First-principles data

MnZn2InN [P4/mmm] (on the lattice of MnCo2InN) was studied in GGA-PBEsol, where its mean bond length between the Zn site and its 2 nearest neighbours equals 1.913 Å.